Q: What does PBEsol on r²SCAN+rVV10 geometries give for rocksalt MgO with 2 Mg replaced by Be in a supercell of 16 formula units (one special quasirandom structure, (111) film biaxially strained by +1%, space group P1, pseudocubic a ≤ b ≤ c) (remark: not checked against measurements)?
A: The average beryllium Born charge along a is 1.90 e, the average Z*_bb(Be) is 1.90 e, the mean Born effective charge Z*_cc of Be is 1.95 e, the average magnesium Born charge along a is 1.97 e, the average Z*_bb(Mg) is 1.97 e and the mean Born effective charge Z*_cc of Mg is 1.97 e.